According to r²SCAN's bands fitted to HSE06's (with spin-orbit coupling), Zn4Se3S (I-42m) (temperature: 600, bands: hse06, carriers: holes, doping: 19) has an input bandgap (HSE06+SOC) of 2.56 eV.